When CaMgZn4 (F-43m) is calculated with r2SCAN, the L* (CIELAB colour) is 89, the CIE 1976 a* coordinate is -3, the yellowness (b*) is -5 and the C* value in CIELAB color space is 6.
We ran r²SCAN+rVV10 on C5H6N2O2S (P-1) and found that its Bader volume averaged over C sites is 10.3 Å3, its Bader volume averaged over H sites is 5.0 Å3, its Bader volume averaged over O sites is 17.7 Å3, its Bader volume averaged over N sites is 15.9 Å3 and its Bader volume averaged over S sites is 5.5 Å3.
We ran r2SCAN on Ti4RhPd3 (P4/mmm) and found that its Bader volume averaged over Ti sites is 10.5 Å3, its Bader volume averaged over Rh sites is 19.6 Å3 and its Bader volume averaged over Pd sites is 20.2 Å3.
When Fe2VSe3 (P21/m) is calculated with r²SCAN+rVV10, the in-plane electron effective mass is 6.5 m_e, the electron DOS effective mass is 6.5 m_e, the effective density of states at the conduction band edge at room temperature is 4.2e+20 cm^-3, the CB1–CB2 separation within the CBM spin channel is 0.20 eV, the effective hole mass is 0.55 m_e and the in-plane hole effective mass is 0.40 m_e.